First-principles data

FeTi$_{2}$O$_{5}$ (iron titanium oxide) [Cmcm], (0 0 1) surface, 15.0 Å slab | r2SCAN meta-GGA | valence band maximum below the vacuum level: 3.76 eV
YTaO4 [I41md], (110) surface, 4.9 Å film | MGGAC | valence band maximum below the vacuum level: 8.19 eV
Hf2SnS6 [P-31m], sheet, 2 layers | rVV10 | valence band maximum below the vacuum level: 6.73 eV
fluorite-type HgF$_{2}$(1 1 0), 3.9 Å slab | r2SCAN meta-GGA | valence band maximum below the vacuum level: 7.88 eV
SnO (tin oxide) [Pca2$_{1}$], nanosheet, 1 layer thick | vdW-DF | valence band maximum below the vacuum level: 5.19 eV [experiment: SnO (P4/nmm): ionisation energy = 4.65 eV (film, p-type, measured in air, photoelectron spectroscopy in air)]
ScAgF$_{4}$ (scandium silver fluoride) [P2$_{1}$/c], (0 1 0) surface, 10.3 Å slab | DFT (PBEsol) | valence band maximum below the vacuum level: 6.55 eV
SrCuInSe$_{3}$ (strontium copper indium selenide) [P2$_{1}$/m], (0 1 0) surface, 8.1 Å slab | PBEsol+D3(BJ) | valence band maximum below the vacuum level: 5.09 eV
SrAuP (strontium gold phosphide) [I4$_{1}$md], (1 0 0) surface, 4.3 Å slab | DFT (PBEsol) | valence band maximum below the vacuum level: 2.10 eV
RbAu$_{2}$PSe$_{4}$(0 1 0) [I222], 8.0 Å slab | GAM | valence band maximum below the vacuum level: 5.26 eV
La$_{2}$WN$_{4}$ (lanthanum tungsten nitride) [Fddd], (0 1 0) surface, 8.0 Å slab | DFT (PBEsol) | valence band maximum below the vacuum level: 4.29 eV
Ag2HgSiS3Se [Cm], (010) surface, 7.9 Å film | HSE06 hybrid DFT | valence band maximum below the vacuum level: 6.69 eV
BaZrWN$_{4}$ (barium zirconium tungsten nitride) [P2$_{1}$/m], (1 0 0) surface, 10.9 Å slab | mTASK | valence band maximum below the vacuum level: 4.40 eV